At the PBEsol, for its lowest face level, B1 ZrN shows a surface energy γ of 1.63 J/m^2 and a workfunction ϕ of 2.33 eV. In experiments on it, the work function is 3.9 eV.

According to r2SCAN+rVV10, CsTa24Si6Te24 [P4/m] has a compression modulus of 27 GPa.

At the DFT (r2SCAN) level, the (101) surface of CdSe3I2 [P-1] shows an E_surf of 0.1 J/m^2.

According to hybrid DFT (HSE06), BaSrO2 [P4/mmm] has a theoretical direct gap Eg^dir of 3.59 eV, a theoretical band gap in the presence of spin-orbit coupling of 3.45 eV, a volumetric mass density of 5.54 g/cm3 and a ΔE vs. competing phases of 49 meV per atom.

According to r2SCAN+rVV10, the (001) surface of HgAl2SnSe2S4 [P-4] has an ionization energy of 6.5 eV.

According to r2SCAN+rVV10, RaLaSiO2N2H [Pnma] has a net magnetization of 0.0 μ_B/atom.

According to DFT (r2SCAN), the (01-13) surface of YCdGaGe [P-3m1] has a work function φ of 4.1 eV.

At the DFT (r2SCAN) level, the (100) surface of Ru7IrO16 [Immm] shows an E_surf of 1.4 J/m^2.

According to r2SCAN+rVV10, Ru2ZrGe [Fm-3m] has a formation energy of -0.7 eV per atom.

At the DFT (r2SCAN) level, Ba5NiBi2 [Pbam] shows a mean atomic volume of 41 Å³ per atom.

At the DFT (r2SCAN) level, the (010) surface of Nd2NiIn [Cmcm] (remark: on (010), next to In and Nd) shows a kinetic barrier to dissociation of surface-bound N2 with the r2SCAN meta-GGA of 1.53 eV, a r2SCAN transition-state energy for N2 dissociation of -0.65 eV and an EFS(N2 dissociation, adjacent fragments, r²SCAN) of -3.58 eV.

According to DFT (r2SCAN), CoNi4Zn2Ga2Ge2 [Immm] has a mean atomic volume of 13 Å³ per atom.

According to DFT (r2SCAN), the (01-18) surface of TaNb2C2 [R-3m] has an E_surf of 2.4 J/m^2.

At the band alignment in G0W0 (on r2SCAN's bands) level, the (11-20) surface of Ba3As2S6 [R3c] (against: CdTe) shows an E_vac − E_VBM at the G0W0 level of 5.84 eV, a G0W0 electron affinity of 2.36 eV, a G0W0 conduction band offset relative to CdTe for the most stable surface of 2.12 eV, a G0W0 hole injection barrier from CdTe at the lowest-energy surface of -0.44 eV and a G0W0 limiting barrier height from CdTe of -0.44 eV.

At the HSEsol level, K5LiPb3I12 [P2/m] shows a theoretical energy gap of 3.5 eV.

According to DFT (r2SCAN), Ba3SrAl8 [Pmm2] has a G of 34 GPa and a Young's modulus of elasticity of 79 GPa.

According to DFT (r2SCAN), ZrFe2Si2 [I4/mmm] has a volumetric mass density of 6.04 g/cm3, a ΔE vs. competing phases of -18 meV per atom and a Fermi-level density of states of 0.51 per eV per atom.

At the DFT (r2SCAN) level, CrVO4-type InPO4 shows a theoretical energy gap of 3.3 eV. In experiments on it, the band gap is 4.5 eV (orthorhombic).

According to DFT (r2SCAN), the (010) surface of PtHf7V8W4O48 [P1] has an adsorption energy of H2O at a cation site of -1.23 eV, an adsorption energy of NH3 at a cation site of -1.59 eV and a relative energy of adsorption ΔEad(H2O) − ΔEad(NH3) at a surface metal or metalloid ion of 0.36 eV.

According to hybrid DFT (HSE06), NiSnO3 [R32] has a net magnetization of 0.0 μ_B/atom.

According to r2SCAN+rVV10, KSc3Te4 [P-3m1] has a formation energy of -1.4 eV per atom.

At the DFT (r2SCAN) level, the (210) surface of YPtAl [Pnma] shows a work function φ of 3.6 eV.

At the DFT (r2SCAN) level, ScVN [P4/nmm] shows a volumetric mass density of 4.87 g/cm3, a ΔE vs. competing phases of 88 meV per atom, an E_coh per atom of 5.86 eV per atom and a Fermi-level density of states of 0.40 per eV per atom.

At the r2SCAN+rVV10 level, Zn5Al [P63/mmc] shows a formation energy of 0.0 eV per atom.

At the r2SCAN+U level, NaY8Mn7O24 [P-1] shows a maximum on-site magnetic moment of 3.35 Bohr magnetons, a magnetization of 0.67 T, a modulus of the electron spin polarization P(EF) of 100 % and a ferromagnetic stabilization energy relative to the lowest competing magnetic order of 15.3 meV per magnetic atom.

According to G0W0 from r2SCAN (with r2SCAN's spin-orbit coupling added), GeSiS3 [P21/c] has a theoretical lowest direct G₀W₀ quasiparticle gap including SOC of 3.32 eV and a theoretical direct QP gap minus fundamental QP gap (G_0W_0, SOC included) of 0.02 eV.

At the DFT (r2SCAN) level, the (001) surface of Sr4ThB10C10 [P4/m] shows a r2SCAN-calculated hydrogen adsorption energy ΔE_H of -1.15 eV, a CH3 adsorption energy using the regularized-restored SCAN (r²SCAN) functional of -0.22 eV and a r2SCAN adsorption energy of H relative to that of CH3 of -0.92 eV.

According to DFT (r2SCAN), ErZnSi [P63/mmc] has a G of 71 GPa and a Young's modulus of elasticity of 171 GPa.

At the DFT (r2SCAN) level, ZrTaSi2PS [P4/nmm] shows a G of 103 GPa and a Young's modulus of elasticity of 250 GPa.

At the DFT (r2SCAN) level, Zr8O2N3 [C2/m] shows a G of 109 GPa and a Young's modulus of elasticity of 274 GPa.

At the DFT (r2SCAN) level, Fe5As4 [I4/m] shows a volumetric mass density of 7.29 g/cm3, a ΔE vs. competing phases of 6 meV per atom, an E_coh per atom of 3.96 eV per atom and a Fermi-level density of states of 0.38 per eV per atom.

According to r2SCAN+rVV10, NaSr2La5Zn16Al8 [P4/mmm] (remark: the magnetic order is undecided) has a net magnetization of 0.0 μ_B/atom.